With r²SCAN+rVV10 with HSE06 band edges, we obtain for Pt$_{i}$ in tellurium-I (in the growth that favours it most, with chemical potentials relative to the elements of -1.28 eV for Pt) (remark: an unsure finite-size correction; a lower state may be missing; not checked against measurements) a ΔE$_{f}$(q = 0) with the Fermi energy at the VBM of 1.85 eV and a defect formation energy with E$_{F}$ halfway between the VBM and CBM of 1.85 eV.
With r²SCAN with HSE06 band edges, we obtain for Mo$_{Al}$ in ordered Ga$_{0.75}$Al$_{0.25}$P (P-43m) (an ordered alloy, in the growth that favours it most, with chemical potentials relative to the elements of -0.47 eV for Mo and -0.55 eV for Al) (remark: not checked against measurements) a ΔE$_{f}$(q = +3) with the Fermi energy at the VBM of 2.63 eV, a ΔE$_{f}$(q = +2) with the Fermi energy at the VBM of 2.03 eV, a ΔE$_{f}$(q = +1) with the Fermi energy at the VBM of 1.68 eV, a ΔE$_{f}$(q = 0) with the Fermi energy at the VBM of 2.78 eV, a ΔE$_{f}$(q = -1) with the Fermi energy at the VBM of 4.33 eV and a ΔE$_{f}$(q = -2) with the Fermi energy at the VBM of 6.91 eV.
With r²SCAN with HSE06 band edges, we obtain for B$_{i}$ in cubic dysprosium sesquioxide (with chemical potentials relative to the elements of 0 eV for B) (remark: a lower state may be missing; the guest's 4f shell is frozen; not checked against measurements) a ΔE$_{f}$(q = +1) with the Fermi energy at the VBM of -0.96 eV, a ΔE$_{f}$(q = -2) with the Fermi energy at the VBM of 13.35 eV and a ΔE$_{f}$(q = -3) with the Fermi energy at the VBM of 18.87 eV.
With r²SCAN+rVV10 with HSE06 band edges, we obtain for W$_{i}$ in orthorhombic diantimony triselenide (in the growth that favours it most, with chemical potentials relative to the elements of -0.88 eV for W) (remark: a lower state may be missing; the guest may have taken a host atom's site; not checked against measurements) a ΔE$_{f}$(q = +2) with the Fermi energy at the VBM of 1.34 eV.
Calculations on Ta$_{i}$ in silicon carbodiimide nitride (Si$_{2}$CN$_{4}$) (Aea2) (with chemical potentials relative to the elements of -3.38 eV for Ta) with r²SCAN with HSE06 band edges (remark: a lower state may be missing; the host itself is unstable; the chemical potentials are unsure; the defect may not keep this charge in a larger cell; an unsure finite-size correction; not checked against measurements) yield a ΔE$_{f}$(q = +5) with the Fermi energy at the VBM of 2.05 eV.
With r²SCAN with HSE06 band edges, we obtain for Hf$_{Nb}$ in B-diniobium pentoxide (in the growth that favours it most, with chemical potentials relative to the elements of -9.21 eV for Hf and -7.36 eV for Nb) (remark: not checked against measurements) a ΔE$_{f}$(q = +1) with the Fermi energy at the VBM of 0.86 eV.
With r²SCAN+rVV10 with HSE06 band edges, we obtain for Nb$_{Ga}$ in ordered Ga$_{0.5}$Al$_{0.5}$Sb (P-4m2) (an ordered alloy, in the growth that favours it most, with chemical potentials relative to the elements of -0.81 eV for Nb and -0.3 eV for Ga) (remark: not converged with the cell's size; not checked against measurements) a ΔE$_{f}$(q = -1) with the Fermi energy at the VBM of 3.96 eV.
Calculations on Sc on B's site in cubic BAs (F-43m) (in the growth that favours it most, with chemical potentials relative to the elements of -3.19 eV for Sc and -0.24 eV for B) with r²SCAN with HSE06 band edges (remark: not converged with the cell's size; not checked against measurements) yield a ΔE$_{f}$(q = +2) with the Fermi energy at the VBM of 5.26 eV, a ΔE$_{f}$(q = +1) with the Fermi energy at the VBM of 5.32 eV, a ΔE$_{f}$(q = 0) with the Fermi energy at the VBM of 5.52 eV, a ΔE$_{f}$(q = -1) with the Fermi energy at the VBM of 7.57 eV and a defect formation energy with E$_{F}$ halfway between the VBM and CBM of 5.52 eV.
With r²SCAN with HSE06 band edges, we obtain for Co on Ta's site in B-Ta2O5 (C2/c) (in the growth that favours it most, with chemical potentials relative to the elements of -1.77 eV for Co and -8.07 eV for Ta) (remark: not checked against measurements) a ΔE$_{f}$(q = +6) with the Fermi energy at the VBM of -1.11 eV, a ΔE$_{f}$(q = +4) with the Fermi energy at the VBM of 0.24 eV, a ΔE$_{f}$(q = +3) with the Fermi energy at the VBM of 0.39 eV, a ΔE$_{f}$(q = +2) with the Fermi energy at the VBM of 1.42 eV, a ΔE$_{f}$(q = +1) with the Fermi energy at the VBM of 2.45 eV and a ΔE$_{f}$(q = 0) with the Fermi energy at the VBM of 3.46 eV.
Calculations on Cr$_{As}$ in α-diarsenic triselenide (on the 4e site with 3 Se neighbours at a mean 2.42 Å, in the growth that favours it most, with chemical potentials relative to the elements of -1.8 eV for Cr and 0 eV for As) with r²SCAN+rVV10 with HSE06 band edges (remark: the defect may not keep this charge in a larger cell; not checked against measurements) yield a ΔE$_{f}$(q = +2) with the Fermi energy at the VBM of 1.68 eV.
Calculations on Pb on Zn's site in MgZnO2 (Pmc21) (an ordered alloy, in the growth that favours it most, with chemical potentials relative to the elements of 0 eV for Pb and -0.79 eV for Zn) with r²SCAN with HSE06 band edges (remark: the host itself is unstable; the chemical potentials are unsure; not checked against measurements) yield a ΔE$_{f}$(q = +1) with the Fermi energy at the VBM of -0.55 eV, a ΔE$_{f}$(q = 0) with the Fermi energy at the VBM of 1.51 eV and a defect formation energy with E$_{F}$ halfway between the VBM and CBM of 1.38 eV.
Calculations on Au$_{i}$ in ceria (ceric oxide) (Fm-3m) (with the pure elements as reservoirs) with HSE06 (remark: a lower state may be missing; an unsure finite-size correction; not checked against measurements) yield a ΔE$_{f}$(q = +5) with the Fermi energy at the VBM of -2.45 eV.
Calculations on Ni$_{Y}$ in rhombohedral yttrium oxide fluoride (in the growth that favours it most, with chemical potentials relative to the elements of -1.31 eV for Ni and -8.27 eV for Y) with r²SCAN with HSE06 band edges (remark: an unsure finite-size correction; not checked against measurements) yield a ΔE$_{f}$(q = -3) with the Fermi energy at the VBM of 15.25 eV.
Calculations on Ba$_{Hf}$ in ordered Hf$_{0.5}$Zr$_{0.5}$O$_{2}$ (Cmmm) (in the growth that favours it most, with chemical potentials relative to the elements of -5.74 eV for Ba and -9.21 eV for Hf) with r²SCAN with HSE06 band edges + a polaron self-interaction correction (remark: the host itself is unstable; the chemical potentials are unsure; not converged with the cell's size; not checked against measurements) yield a ΔE$_{f}$(q = -1) with the Fermi energy at the VBM of 6.79 eV.
Calculations on Sb$_{Mg}$ in magnesium aluminium oxide spinel (Fd-3m) (in the growth that favours it most, with chemical potentials relative to the elements of 0 eV for Sb and -3.83 eV for Mg) with r²SCAN with HSE06 band edges (remark: an unsure finite-size correction; not checked against measurements) yield a ΔE$_{f}$(q = +3) with the Fermi energy at the VBM of -5.64 eV.
With HSE06, we obtain for C$_{Se}$ in ordered Mg$_{0.25}$Zn$_{0.75}$Se (P-43m) (an ordered alloy, with the pure elements as reservoirs) (remark: not checked against measurements) a ΔE$_{f}$(q = -2) with the Fermi energy at the VBM of 9.10 eV.
With r²SCAN+rVV10 with HSE06 band edges, we obtain for Ni$_{i}$ in zinc-blende indium monoantimonide (in the growth that favours it most, with chemical potentials relative to the elements of -0.32 eV for Ni) (remark: an unsure finite-size correction; a lower state may be missing; not checked against measurements) a ΔE$_{f}$(q = +1) with the Fermi energy at the VBM of 1.63 eV, a ΔE$_{f}$(q = 0) with the Fermi energy at the VBM of 1.91 eV and a defect formation energy with E$_{F}$ halfway between the VBM and CBM of 1.81 eV.
Calculations on P$_{S}$ in ordered ZnSe$_{0.25}$S$_{0.75}$ (P-43m) (an ordered alloy, in the growth that favours it most, with chemical potentials relative to the elements of -0.4 eV for P and -1.77 eV for S) with r²SCAN with HSE06 band edges (remark: an unsure finite-size correction; not checked against measurements) yield a ΔE$_{f}$(q = +3) with the Fermi energy at the VBM of 1.50 eV.
Calculations on W$_{i}$ in 2H-molybdenum(IV) telluride (in the growth that favours it most, with chemical potentials relative to the elements of 0 eV for W) with r²SCAN+rVV10 with HSE06 band edges (remark: a lower state may be missing; not checked against measurements) yield a ΔE$_{f}$(q = +2) with the Fermi energy at the VBM of 2.41 eV, a ΔE$_{f}$(q = +1) with the Fermi energy at the VBM of 2.61 eV, a ΔE$_{f}$(q = 0) with the Fermi energy at the VBM of 3.46 eV and a defect formation energy with E$_{F}$ halfway between the VBM and CBM of 3.21 eV.
Calculations on interstitial Pd in Al4Sb3As (P-43m) (an ordered alloy, in the growth that favours it most, with chemical potentials relative to the elements of -1.36 eV for Pd) with r²SCAN+rVV10 with HSE06 band edges (remark: a lower state may be missing; the defect may not keep this charge in a larger cell; an unsure finite-size correction; not checked against measurements) yield a ΔE$_{f}$(q = +3) with the Fermi energy at the VBM of 2.15 eV.
Calculations on interstitial Pd in InAl3P4 (P-43m) (an ordered alloy, in the growth that favours it most, with chemical potentials relative to the elements of -0.79 eV for Pd) with r²SCAN with HSE06 band edges (remark: a lower state may be missing; not checked against measurements) yield a ΔE$_{f}$(q = +2) with the Fermi energy at the VBM of 1.32 eV, a ΔE$_{f}$(q = +1) with the Fermi energy at the VBM of 1.21 eV, a ΔE$_{f}$(q = 0) with the Fermi energy at the VBM of 1.50 eV and a defect formation energy with E$_{F}$ halfway between the VBM and CBM of 1.50 eV.
With r²SCAN with HSE06 band edges, we obtain for Au$_{In}$ in ordered In$_{0.25}$Al$_{0.75}$As (P-43m) (an ordered alloy, in the growth that favours it most, with chemical potentials relative to the elements of 0 eV for Au and -0.7 eV for In) (remark: not checked against measurements) a ΔE$_{f}$(q = -1) with the Fermi energy at the VBM of 2.51 eV, a ΔE$_{f}$(q = -2) with the Fermi energy at the VBM of 3.71 eV and a defect formation energy with E$_{F}$ halfway between the VBM and CBM of 1.43 eV.
With r²SCAN with HSE06 band edges + a hydrogenic model with r²SCAN's band mass, we obtain for interstitial Na in InAlP2 (P-4m2) (in the growth that favours it most, with chemical potentials relative to the elements of -0.6 eV for Na) (remark: a lower state may be missing; not checked against measurements) a ΔE$_{f}$(q = 0) with the Fermi energy at the VBM of 2.28 eV.
With r²SCAN with HSE06 band edges, we obtain for Mn$_{Al}$ in ordered Ga$_{0.25}$Al$_{0.75}$P (P-43m) (an ordered alloy, in the growth that favours it most, with chemical potentials relative to the elements of -0.71 eV for Mn and -0.98 eV for Al) (remark: not checked against measurements) a ΔE$_{f}$(q = +2) with the Fermi energy at the VBM of 0.94 eV, a ΔE$_{f}$(q = +1) with the Fermi energy at the VBM of 0.83 eV, a ΔE$_{f}$(q = 0) with the Fermi energy at the VBM of 1.27 eV, a ΔE$_{f}$(q = -1) with the Fermi energy at the VBM of 2.08 eV and a defect formation energy with E$_{F}$ halfway between the VBM and CBM of 0.93 eV.